First-principles data

With the study of a defect in HSE06 (with r²SCAN's lattice and size correction), we obtain for interstitial H in Cu2SiTe3 in Cc a HSE06 ΔE_form(H_i, q = +1) at the top of the valence band with the chemical potential taken from H2 gas of 1.60 eV.

With the study of a defect in HSE06 (with r²SCAN's lattice and size correction), we obtain for hydrogen in an interstitial position (H_{i}) in monoclinic Sr3LaAlNb4SiO14 in #4 a HSE06 ΔE_form(H_i, q = +1) at the top of the valence band with the chemical potential taken from H2 gas of 1.45 eV.